Simulation summary

According to r2SCAN, CrAg3Se4 [P-43m] has a theoretical band gap E<sub>g</sub> of 0.00 eV.

At the RPA@r²SCAN level, NaSrGeNbO6 [F-43m] shows a ΔE<sub>f</sub> of -2.60 eV atom⁻¹.

According to HSE06, monoclinic MnFeCo<sub>16</sub> [C2/m] (remark: doubtful: it includes the strain energy of another functional's geometry) has a ΔE<sub>f</sub> of -0.16 eV atom⁻¹.

At the r²SCAN+rVV10 level, Al2SnGeSb2Te8 [Pm] shows a ΔE<sub>f</sub> of -0.23 eV atom⁻¹.

At the HSE06 level, cubic KNbN<sub>2</sub> [Fd-3m] (on the lattice of KVN2) shows a mean distance to the closest neighbouring atom of 2.175 angstrom and a ⟨d⟩ from the Nb site to its 4 NNs of 1.770 angstrom.

According to SCAN, rhombohedral Hf<sub>2</sub>ReMn<sub>3</sub> [R-3m] (remark: doubtful) has a theoretical band gap E<sub>g</sub> of 0.00 eV.

According to rVV10, C10H8N2 [P21/c] (+2% uniaxial strain along [001]) has an energy relative to the unstrained structure of 0.102 meV/atom and a uniaxial stress (tension positive) of 0.081 GPa.

According to PBEsol, tetragonal Co<sub>4</sub>Pd [I4/mmm] (+0.75% biaxial strain in the (100) plane) has an atomic volume of 11.5 Å³/atom.